formula	case	theory	remark	E_a from the adsorbed state [eV]	apparent activation energy (TS relative to the separated reactants) [eV]	barrier for the back reaction of the adsorbed products [eV]
α-cristobalite SiO2(101) with 4.9 single silanols per nm²	reaction O-SiMe3* + H2O → O-H* + SiMe3(OH) (inhibitor's displacement; following O-H* + SiMe3(NMe2) → O-SiMe3* + HNMe2; the grafted Si is bonded to one O of the surface), 1.63 nm² cell	RPBE//r2SCAN+rVV10	not checked against measurements	1.84	1.49	1.79